Computed values

With rev-vdW-DF2, we obtain for a sheet of WMoTe4 an energy of formation of -0.01 eV/atom.

With PBEsol, we obtain for Rb₄CoAuC₄ (P3̄m1) (remark: doubtful: it includes the strain energy of another functional's geometry) an energy of formation of 0.29 eV/atom.

Calculations on NiCuIn4 (I422) with PBE (remark: doubtful: it includes the strain energy of another functional's geometry) yield an energy of formation of -0.05 eV/atom.

With PBEsol, we obtain for Ga4SbAs3 (P-43m) an energy of formation of -0.24 eV/atom.

Calculations on W₃VS₅Se₃ (P3m1) with rev-vdW-DF2 yield an energy of formation of -0.83 eV/atom.

With PBE, we obtain for CaYGaO₄ (I4mm) an energy of formation of -2.68 eV/atom.

Calculations on Sr₃ZrIrO₇ (I4mm) with r2SCAN (remark: doubtful: it includes the strain energy of another functional's geometry) yield an energy of formation of -2.71 eV/atom.

With PET-OMat-S (machine-learned potential), we obtain for In₃AlAs₄ (Cm) (ordering with Cm symmetry, 46% of pairs unlike) an energy of formation of -0.29 eV/atom.

With PBE, we obtain for MnCo3 (Cmmm) an energy of formation of 0.11 eV/atom.

Calculations on NiTe2 (Pa-3) with PBE+D3(BJ) yield an energy of formation of -0.24 eV/atom. In experiments on NiTe2 (P-3m1), the formation enthalpy is -21 kcal/mol (298 K).

Calculations on Nb4AsP3 (C2) with PBEsol (remark: doubtful: it includes the strain energy of another functional's geometry) yield an energy of formation of -1.00 eV/atom.

With WC, we obtain for NbW₂C₂N (P3m1) (remark: doubtful: it includes the strain energy of another functional's geometry) an energy of formation of -0.62 eV/atom.